At the DD-PBE0 on HSE06 geometries level, the Mn–vacancy complex (Mn_{Ga}–V_{Ga}) in wurtzite gallium nitride (#186) (charge state 0, total spin 5/2, point group approx. Cs) (remark: may be spin-contaminated) shows a total spin-up minus spin-down population of the Ga atoms of 0.09 electrons, a total spin-up minus spin-down population of the Mn atoms of 3.05 electrons and a total spin-up minus spin-down population of the N atoms of 1.86 electrons.
According to HSE06 hybrid DFT, the In–vacancy complex (In_{Ga}–V_{O}) in β-gallium(III) oxide (q = +1, S = 1/2, Ga site (4 O neighbors, d_avg = 1.84 Å) and O site (3 Ga neighbors, d_avg = 1.91 Å), near-Cs symmetry) (remark: this charge is never the stable one) has a total spin-up minus spin-down population of the Ga atoms of 0.17 electrons, a total spin-up minus spin-down population of the In atoms of 0.44 electrons and a total spin-up minus spin-down population of the O atoms of 0.39 electrons.